We ran GGA-PBE on ordered Sn0.5Ge0.5Te (space group P4/mmm, no. 123) (biaxial ε∥ = +1%, (100) plane) and found that its energy relative to the unstrained structure is 1.853 meV/atom and its average in-plane normal stress (+ tensile, − compressive) is 0.931 GPa.
When CuCo2MnGe2 (space group P-3m1) (+4.5% shear strain between [1-100] and [0001]) is calculated with PET-OMat-S (machine-learned potential), the energy relative to the unstrained structure is 2.253 meV/atom and the shear stress is 1.322 GPa.
When ordered Zr0.5Ti0.5O2 (space group Cmmm, no. 65) (strained +1.5% in shear between [100] and [001]) is calculated with CHGNet 0.3.0 (machine-learned potential), the energy relative to the unstrained structure is 0.857 meV/atom and the shear stress is 1.564 GPa.
We ran GGA-PBE on B2AlP2As (space group P3m1) (+2.4% uniaxial strain along [0001], other dimensions held) and found that its energy relative to the unstrained structure is 7.302 meV/atom and its uniaxial normal stress (compression negative) is 6.456 GPa.
We ran GFN1-xTB (tight binding) on bismuth(III) selenide (space group Pnma, no. 62) (biaxial ε∥ = +1%, (100) plane) and found that its energy relative to the unstrained structure is 1.743 meV/atom and its average in-plane normal stress (+ tensile, − compressive) is 1.093 GPa.
When Zr5CN4 (space group C2/m) (+3% biaxial strain in the (100) plane) is calculated with MACE-MPA-0 (machine-learned potential), the energy relative to the unstrained structure is 31.39 meV/atom and the average in-plane normal stress (+ tensile, − compressive) is 12.81 GPa.
We ran rSCAN on K2PdC2 (space group P-3m1) (+2.4% uniaxial strain along [0001]) and found that its energy relative to the unstrained structure is 9.348 meV/atom and its uniaxial normal stress (compression negative) is 5.398 GPa.
We ran GGA-PBEsol on ordered ZnS0.5Se0.5 (space group P-4m2, no. 115) (biaxial ε∥ = +2%, (001) plane) and found that its energy relative to the unstrained structure is 4.302 meV/atom and its average in-plane normal stress (+ tensile, − compressive) is 1.655 GPa.
When wurtzite gallium arsenide (uniaxially strained by +3.6% along [11-20]) is calculated with GGA-PBEsol, the energy relative to the unstrained structure is 9.680 meV/atom and the uniaxial normal stress (compression negative) is 3.707 GPa.
We ran PET-OMat-S (machine-learned potential) on 2H-ScCuO2 (biaxial ε∥ = -1.6%, (0001) plane) and found that its energy relative to the unstrained structure is 4.681 meV/atom and its average in-plane normal stress (+ tensile, − compressive) is -3.677 GPa.
When Cd5ZnS6 (space group P3m1, no. 156) (biaxial ε∥ = +1%, (0001) plane) is calculated with GGA-PBEsol, the energy relative to the unstrained structure is 1.433 meV/atom and the average in-plane normal stress (+ tensile, − compressive) is 0.960 GPa.
We ran GGA-PBEsol on SiO2 (space group Fd-3m) (-1.2% uniaxial strain along [111]) and found that its energy relative to the unstrained structure is 1.606 meV/atom and its uniaxial normal stress (compression negative) is -2.433 GPa.